1. CmO2 (Fm-3m): PBEsol+SOC maximum site-projected spin moment 5.683 μ_B, largest orbital moment magnitude on any atom 0.568 μ_B
2. wurtzite-derived beryllium silicon nitride, Mo-on-Si substitution, 1 out of 8: DFT-r2SCAN (remark: doubtful: the result may have an error that comes from the set-up or the analysis) maximum site-projected spin moment 1.111 μ_B
3. Na2MnBr2Cl2 (Pmm2): SCAN maximum site-projected spin moment 4.541 μ_B
4. (1 0 1)-oriented MnAu4Ag surface (P4/mmm), film 9.4 angstroms in thickness: DFT-HSE06 (remark: not the ground state) maximum site-projected spin moment 4.516 μ_B
5. In2HfO5, slab model of the (001) surface, thickness: approx. 11 Å, indexing: ordered cell, substitution: V for outermost In: TASK maximum site-projected spin moment 1.933 μ_B
6. (1 0 0)-oriented K2MnI5 surface (I4mm), film 12.5 angstroms in thickness: DFT-HSE06 maximum site-projected spin moment 4.372 μ_B
7. Ba2CuAuO4 (P4/mmm): HSE12s maximum site-projected spin moment 0.678 μ_B
8. hexagonal yttrium(III) oxide (P-3m1), Mo-on-Y substitution, 1 out of 12: DFT-r2SCAN (remark: doubtful: two programs disagree under PBEsol) maximum site-projected spin moment 2.421 μ_B